Computed values

With DD-r2SCANH, we obtain for ordered MgS0.25Se0.75 (Amm2) (+3.6% biaxial strain in the (001) plane) a computed band gap of 4.3 eV.

With r2SCAN meta-GGA, we obtain for keatite (silica) (+1.2% shear strain between [001] and [110]) a computed band gap of 6.3 eV. When unstrained SiO2 (amorphous, fused silica) is measured, the band gap is 9.0 eV (298 K).